Within r2SCAN+rVV10, an inhibitor layer of trimethylamine (bound by NMe3 → C3H8N* + ½ H2) on bare Ru(0001) slab (1.57 nm² surface unit cell, packing density 0.6 molecules/nm²) is found to have a mean surface-adsorbate C-Ru bond length of 2.28 Å, a mean surface-adsorbate N-Ru bond length of 2.18 Å, a mean Bader charge of the largest adsorbed fragment of a molecule of -0.20 e and a change in the surface-normal dipole moment per cell compared with the uninhibited surface, positive if its positive end is on the vacuum side of 0.66 e Å.